| Formula | Space group | Case | Functional | Remark | Result |
|---|---|---|---|---|---|
| Sc₇Ga₂Te₂ | Imm2 | - | PBEsol | - | average volume per atom 22.0 Å^3/atom |
| Sr₂CrNpO₆ | C2/m | - | r²SCAN+U | - | average volume per atom 13.4 Å^3/atom |
| Pd13Si2 | P-1 | - | r2SCAN | - | magnetic moment per atom 0.00 μB per atom |
| ZrMoO4 | P2/c | (010) surface | r2SCAN | - | surface energy 1.31 J/m2 |
| Cr₃Ni₅ | Cmmm | - | r2SCAN | - | site magnetic moment (max.) 2.56 μB; magnetization 0.57 T; absolute spin polarisation at the Fermi level 33 % |
| ZrTaN3 | Pnma | (100) surface | RPBE | - | energy of nitrogen adsorption with the revised Perdew–Burke–Ernzerhof (RPBE) functional 1.59 eV |
| CaAs₂O₆ | P6₃/mcm | - | r2SCAN | - | formation energy per atom -1.93 eV per atom |
| Sc3PtCu2 | P-3m1 | - | r2SCAN | - | formation energy per atom -0.66 eV per atom |
| TaGa₂ | P6₃/mmc | - | r2SCAN | - | formation energy per atom -0.02 eV per atom |
| SrPm₄S₅ | R3̄m | - | r2SCAN | 4f moments left out | magnetic moment per atom 0.00 μB per atom |
| CoNi3Si8 | Pm-3m | - | r2SCAN | - | average formation energy E_f for a vacancy set 1.52 eV |
| Au₅Al₄ | Immm | - | r2SCAN | - | rigidity modulus 34 GPa; modulus of elasticity 93 GPa |
| BaSn₃O₄ | P6̄2c | temperature: 300 | PET-MAD, anharmonic (SCPH), static frequency at 300 K, on a structure that the potential relaxed and DFT didn't | - | static frequency of the lowest Γ-point optical phonon at room temperature from SCPH with a machine-learned potential 61 1/cm |
| ScV₃O₉ (100) surface | P2₁/m | - | r2SCAN | - | surface energy 0.38 J/m2 |
| orthorhombic BiSbSe₃ | Pnma | - | HSE06 | - | calculated E_g (direct) 1.41 eV; calculated E_g (with SOC) 0.99 eV |
| AcN | P6₃mc | - | HSE06 | - | calculated E_g (direct) 1.56 eV; calculated E_g (with SOC) 0.84 eV |